Calculated properties

formula & case & theory & shortest Pt-C distance (center to ligand) [Å] & longest Pt-C distance (center to ligand) [Å] & Pt-O distance (center to ligand) [Å] & C-Pt-C angle [degrees] & C-Pt-O angle [degrees] \\
\hline
gaseous Pt(CO)2(thf) & name: dicarbonyl(tetrahydrofuran)platinum & ωB97X-D3(BJ) & 1.884 & 1.899 & 2.488 & 137 & 111 \\